formula & space group & system & method & remark & result & experiment \\
\hline
TiMo$_5$ & P2/m, monoclinic & - & HSE06 & - & average DOS within approximately ±0.4 eV of the Fermi level 0.396 states/eV per atom & - \\
Rh$_2$GeSb & Pmc2$_1$, orthorhombic & - & PET-OMAD-S (machine-learned potential) & - & cell volume per atom 17 Å^3/atom & - \\
Ga2AlBN4 & P-42m & +0.75% shear strain between [100] and [001] & DSH & - & calculated energy band gap 4.7 eV & - \\
Tl$_2$HSeBr & P2$_1$/m, monoclinic & +2.4% isotropic strain within the (001) plane & r2SCAN & - & ΔE vs. the undeformed cell 1.759 meV atom⁻¹; mean in-plane stress (negative in compression) 0.395 GPa & - \\
antifluorite dicalcium stannide & - & - & r2SCAN & - & mass density 3.076 g/cm3; mean nearest-neighbour distance 3.267 angstrom; a 7.544 angstrom; average distance from the Sn site to its 8 nearest neighbors 3.267 angstrom & Ca2Sn (Pnma): density = 3.47 g/cm³ (single crystal, 273 K) \\
LuTaS4 & C2/c & +1.5% uniaxial strain along [001], other dimensions held & PET-MAD-S 1.6 (machine-learned potential) & without LO-TO splitting & top zone-centre optical mode 434 cm-1 & - \\
SrCu$_2$Te$_2$ & I4/mmm, tetragonal & uniaxial strain ∥ [100]: -1.2% & r2SCAN & without LO-TO splitting & top zone-centre optical mode 143 cm-1 & - \\
WC-type HfS & P-6m2 & - & PBEsol & - & average DOS within approximately ±0.2 eV of the Fermi level 0.068 states/eV per atom & - \\
ordered CdS$_{0.6}$Te$_{0.4}$ & I$\bar{4}$m2, tetragonal & - & Stillinger-Weber (force field) & - & frequency of the lowest Γ-point optical mode (negative values denote imaginary frequencies) 51.11 cm-1 & - \\
TaMoN$_2$ & Cmc2$_1$, orthorhombic & - & LDA & - & formation enthalpy -1.2 eV/atom & - \\
GaAlPSb & I212121 & - & HSE06 & - & frequency of the lowest Γ-point optical mode (negative values denote imaginary frequencies) 87.27 cm-1 & - \\
AlPOTeSe$_2$ & P1, triclinic & - & PBEsol & - & frequency of the lowest Γ-point optical mode (negative values denote imaginary frequencies) 45.18 cm-1; average ε$_∞$ 7.019; long-wavelength refractive index n$_∞$ averaged over polarisation directions 2.649 & - \\